MACE-MPA-0 (machine-learned potential) predicts that disodium hexachlorostannate (Na<sub>2</sub>SnCl<sub>6</sub>) [Fm-3m] has a volume per atom of 27.7 Å³ per atom. SevenNet-0 (machine-learned potential) gives Mn<sub>3</sub>PbGe<sub>2</sub> [P6/mmm] a bulk modulus B<sub>0</sub> of 86 GPa. DFT-PBEsol predicts that MoRu<sub>12</sub> [Im-3] (-0.75% biaxial strain in the (001) plane) has an average DOS within approximately ±0.4 eV of the Fermi level of 1.091 states/eV per atom, an energy difference ΔE with respect to the unstrained lattice of 3.193 meV/atom and a mean in-plane stress (negative in compression) of -4.398 GPa. N12 gives CoPt<sub>6</sub>Sn [P4/mmm] (+2% biaxial strain in the (001) plane) an average DOS within approximately ±0.2 eV of the Fermi level of 1.155 states/eV per atom, an electron spin polarization in an energy window around E<sub>F</sub> of -32.79 %, a largest local spin magnetic moment μ<sub>spin</sub> of 1.998 Bohr magnetons, an energy difference ΔE with respect to the unstrained lattice of 7.460 meV/atom and a mean in-plane stress (negative in compression) of 3.684 GPa. MACE-MPA-0 (machine-learned potential) predicts that MnRhAu [P4/nmm] has a volume per atom of 15.8 Å³ per atom. DFT-HSE06 predicts that Mg<sub>2</sub>Sc<sub>2</sub>O<sub>5</sub> [P6<sub>3</sub>/mmc] (-1.5% uniaxial strain along [1-100]) has a theoretical min. direct gap of 5.179 eV, an energy difference ΔE with respect to the unstrained lattice of 1.407 meV/atom and a longitudinal stress in uniaxial tension (+) or compression (−) of -2.303 GPa. vdW-DF-cx predicts that Hf<sub>3</sub>TiBi<sub>2</sub>As<sub>2</sub> [P3m1] has an average DOS within approximately ±0.4 eV of the Fermi level of 0.377 states/eV per atom. rev-vdW-DF2 predicts that Nb<sub>2</sub>CSe<sub>2</sub> [R-3m] has a volume per atom of 17.3 Å³ per atom. PBEsol+DMFT predicts that Co<sub>2</sub>AlSn<sub>2</sub> [P-3m1] (-1% biaxial strain in the (10-10) plane) has a largest lasting magnetic moment of any d shell in the paramagnetic regime of 0.082 Bohr magnetons, a largest instantaneous d-shell moment m<sub>inst</sub> of 1.320 Bohr magnetons and a quasiparticle mass enhancement of 1.288. DFT (LDA) gives GaAl<sub>5</sub>As<sub>6</sub> [Pmm2] (at 0.5 GPa) a theoretical min. direct gap of 1.374 eV. TASK gives YI3 [P63/m] a theoretical min. direct gap of 3.356 eV. PET-MAD-S 1.6 (machine-learned potential) gives monoclinic La₂NTeF [C2/m, monoclinic] a modulus of rigidity (Hill average) of 26.61 GPa, a VRH-averaged elastic modulus E of 70.09 GPa, a Poisson's ratio ν<sub>H</sub> in the Hill approximation of 0.317, a speed of sound (longitudinal, polycrystalline) of 4.004 km s⁻¹, a speed of sound (shear waves, polycrystal) of 2.072 km s⁻¹ and an elastic-constant Debye temperature T<sub>D</sub> of 241.1 K. vdW-DF-cx predicts that Pb<sub>3</sub>HgTe<sub>4</sub> [P4/mmm] (at 2 GPa) (remark: doubtful: the average over energy may be far from the value at the Fermi level itself, and can even change the other way) has an average DOS within approximately ±0.2 eV of the Fermi level of 0.310 states/eV per atom. DFT-r2SCAN predicts that a free-standing 2D crystal of molybdenum(IV) telluride (MoTe<sub>2</sub>) (+0.8% biaxial strain in its plane) has an average nearest-neighbour interatomic distance of 2.743 angstrom, a thickness excluding van der Waals radii of 4.082 angstrom, a minimum first-shell distance around Te of 2.698 angstrom and a first-shell Te bond distance (max.) of 2.849 angstrom. DFT-r2SCAN predicts that chromium monoselenide (CrSe) [Cmcm] has a net spin moment of 2.00 μB/atom. DFT-PBEsol gives Mn<sub>5</sub>ZnGa<sub>4</sub> [P4/mmm] (+1.6% biaxial strain in the (001) plane) a cell length a of 2.721 angstrom, a unit-cell parameter c of 17.39 angstrom, a calculated density of 7.984 g/cm^3, an average nearest-neighbour interatomic distance of 2.590 angstrom, a minimum first-shell distance around Zn of 2.599 angstrom and a first-shell Zn bond distance (max.) of 2.721 angstrom. DFT-r2SCAN gives IrCu4Ag [P3m1] (+2% uniaxial strain along [11-20]) (remark: doubtful: the average over energy may be far from the value at the Fermi level itself, and can even change the other way) an average DOS within approximately ±0.2 eV of the Fermi level of 0.512 states/eV per atom. mTASK gives MgZnBiSbN<sub>4</sub> [Pc] (+2% biaxial strain in the (001) plane) a theoretical min. direct gap of 2.304 eV. DFT-HSE06 gives BaPbHf<sub>2</sub>O<sub>6</sub> [Fm-3m] a theoretical band-gap energy of 4.40 eV. PET-OMat-S (machine-learned potential) gives HfTi<sub>2</sub>Si<sub>3</sub> [C2/c] an enthalpy of formation of -0.76 eV/atom. DFT-PBEsol predicts that Ti<sub>2</sub>NbMn<sub>3</sub> [P4/mmm] (-1.5% uniaxial strain along [001]) has a volume per atom of 13.0 Å³ per atom. DFT-PBEsol gives LaRuCoSi<sub>2</sub> [I-4m2] an average DOS within approximately ±0.2 eV of the Fermi level of 0.536 states/eV per atom, a modulus of rigidity (Hill average) of 84.11 GPa, a VRH-averaged elastic modulus E of 209.2 GPa, a c<sub>11</sub> of 257.7 GPa, a c<sub>12</sub> of 111.3 GPa and a c<sub>13</sub> of 86.95 GPa. DFT-HSE06 gives MoCr<sub>2</sub>InB<sub>4</sub> [Pmmm] a theoretical band-gap energy of 0.00 eV. DFT-PBEsol gives cuprous hexafluoroantimonate (CuSbF<sub>6</sub>) [Fm-3m] an enthalpy of formation of -2.02 eV/atom. DFT-r2SCAN gives Zr<sub>2</sub>OsSi<sub>2</sub> [C2/m] (on the lattice of Zr2FeSi2) an average nearest-neighbour interatomic distance of 2.491 angstrom and a ⟨d⟩ from the Os site to its 4 NNs of 2.357 angstrom. SCAN+rVV10 predicts that MgFe<sub>3</sub>O<sub>4</sub> [Pm-3m] (spins up-up-down) has an average DOS within approximately ±0.2 eV of the Fermi level of 0.391 states/eV per atom, an electron spin polarization in an energy window around E<sub>F</sub> of -81.23 %, a largest local spin magnetic moment μ<sub>spin</sub> of 3.637 Bohr magnetons and an energy difference E − E(ferromagnetic start) of 114.6 meV per Fe atom. DFT-r2SCAN predicts that CsAlCl<sub>2</sub>Br<sub>2</sub> [R3m] has a directional harmonic mean hole mass ⟨1/m<sub>h</sub>*⟩⁻¹ of 1.081 m_0. AK13 predicts that InAlSb<sub>2</sub> [P3m1] has a theoretical band-gap energy of 1.15 eV. DFT-r2SCAN gives RhPdNi<sub>2</sub>Si<sub>2</sub> [P4mm] a volume per atom of 12.3 Å³ per atom. DFT-PBEsol gives PdNi [Cmcm] (spins ferromagnetic) a net spin moment of 0.52 μB/atom. PBEsol+DMFT gives CoPtAgCu [Pmm2] a largest lasting magnetic moment of any d shell in the paramagnetic regime of 1.561 Bohr magnetons, a largest instantaneous d-shell moment m<sub>inst</sub> of 1.851 Bohr magnetons and a quasiparticle mass enhancement of 4.756. DFT-HSE06 gives Ge<sub>2</sub>Bi<sub>2</sub>Te<sub>5</sub> [P1] (P1 order with 44% unlike pairs) a volume per atom of 32.9 Å³ per atom.